| Formula | Space group | System | Theory | Remark | Result | lab value |
|---|---|---|---|---|---|---|
| 3R-tungsten disulfide | R3m, #160 | - | PBE+D3(BJ) | - | elastic constant C33 60.34 GPa; elastic constant C44 22.49 GPa; Poisson's ratio (Hill average) 0.203 | - |
| Pb2TiSnO6 | P4mm, #99 | ε_biax = -1% in the (001) plane | MACE-MPA-0 (machine-learned potential) | doubtful: it relaxed to a cell whose proportions differ from the given one's by over 8% | volume 14.9 Å³/atom | - |
| antiperovskite ZnCo3C | - | non-spin-polarized | DFT (PBE) | doubtful: it includes the strain energy of another functional's geometry | energy relative to the ferromagnetic start 14.79 meV per Co atom | - |
| In2GaAlO6 | R3, #146 | ε_biax = -1.2% in the (0001) plane | DFT (PBEsol) | - | energy relative to the unstrained cell 4.219 meV/atom; mean in-plane stress, positive in tension -4.950 GPa | - |
| ThNi5 | P6/mmm | - | DFT (r2SCAN) | - | net moment 0.22 μB/atom | - |
| K3TaNb2O9 | Cm, #8 | ε_biax = -2% in the (100) plane | DFT (PBEsol) | doubtful | hole mass (harmonic mean over directions) 1.500 m_e | - |
| ordered W0.5Mo0.5Te2 | - | two-dimensional (2D) nanosheet, biaxial in-plane strain ε = -0.75% | SevenNet-l3i5 (machine-learned potential) | - | energy relative to the unstrained cell 1.053 meV/atom; mean in-plane stress, positive in tension -0.634 N/m | - |
| wurtzite aluminum antimonide | - | - | DFT (PBEsol) | - | lattice constant a 4.350 Å; lattice constant c 7.158 Å; density 4.212 g/cm³; mean distance to the nearest neighbour 2.668 Å; shortest distance from Sb to its first shell of neighbours 2.668 Å; longest distance from Sb to its first shell of neighbours 2.678 Å | AlSb (zinc blende, F-43m): density 4.24 g/cm³ |
| InGaPSb | R3m, #160 | - | PET-OMat-S (machine-learned potential) | - | elastic constant C44 25.02 GPa; Poisson's ratio (Hill average) 0.256; Vickers hardness (empirical estimate) 4.421 GPa; longitudinal speed of sound in a polycrystal 4.238 km/s; transverse speed of sound in a polycrystal 2.425 km/s; elastic Debye temperature 263.8 K | - |
| WPb2 | P6_422, #181 | - | DFT (r2SCAN) | - | density of states within about 0.2 eV of the Fermi level 0.569 states/eV per atom | - |
| MnAu2 | I4/mmm | - | DFT (LDA) | - | volume 15.7 Å³/atom | - |
| ScH2F | P4/mmm, #123 | - | revTPSS | - | hole mass (harmonic mean over directions) 0.718 m_e | - |
| W2Mo2S7Se | P3m1, #156 | ε_biax = -1% in the (0001) plane | DFT (PBEsol) | - | hole mass (harmonic mean over directions) 0.903 m_e | - |
| TaMoC2 | P4/mmm, #123 | - | AM05 | - | density of states within about 0.2 eV of the Fermi level 0.444 states/eV per atom | - |
| ScInN2 | Fd-3m | - | SevenNet-l3i5+D3(BJ) (machine-learned potential) | - | volume 12.0 Å³/atom | - |
| ordered Sn0.2Si0.3Ge0.5 | Cm, #8 | - | DFT (PBEsol) | - | energy of formation 0.06 eV/atom | - |